| crystal | symmetry | system | method | remark | result | lab value |
|---|---|---|---|---|---|---|
| Co2RuSi2 | I4/mmm | - | PET-OMat-S (machine-learned potential) | without LO-TO splitting | highest Γ-point phonon frequency 517 cm^-1 | - |
| Lu2Ni2GeSi | P-6m2 | fixed La2Ni2GeSi cell | PBEsol | - | phonon-limited basal-plane resistivity at room temperature 35.35 uOhm cm; electron-phonon coupling strength λ 0.948; conduction-electron mean free path at room temperature 2.514 nm | - |
| AlGaSb2O8 | P2 | (001) in-plane biaxial strain of +0.5% | r2SCAN+rVV10 | - | atomic volume 10.3 Å³ per atom | - |
| CdI2-type SiS2 | - | - | r2SCAN+D4 | - | ΔHf -0.71 eV atom⁻¹ | SiS2 (Ibam): formation enthalpy -250.6 kJ/mol, or -0.8658 eV/atom (298 K) |
| Al2SSe2 | Imm2 | - | r2SCAN | - | ΔHf -1.08 eV atom⁻¹ | - |
| PbZn3Se3Te | Pmm2 | - | LDA | doubtful | harmonic mean of the directional hole effective masses 0.243 m0 | - |
| CsNa2BiF6 | R3 | - | r2SCAN+rVV10 | - | atomic volume 16.7 Å³ per atom | - |
| CaN2Cl2 | C2/m | (001) in-plane biaxial strain of +2.4% | MACE-MPA-0+D3(BJ) (machine-learned potential) | without LO-TO splitting | highest Γ-point phonon frequency 2396 cm^-1 | - |
| stannite Ag2ZnGeS4 | - | - | PET-OMat-S (machine-learned potential) | - | bulk modulus 59 GPa | - |
| CsBaBr3 | R-3c | - | PBEsol | doubtful | harmonic mean of the directional hole effective masses 1.253 m0 | - |
| NaFeSe2 | I-4m2 | - | PBEsol | not the ground state | ΔHf -0.41 eV atom⁻¹ | - |
| LiRb2N | P-4m2 | - | rev-vdW-DF2 | - | ΔHf 0.48 eV atom⁻¹ | - |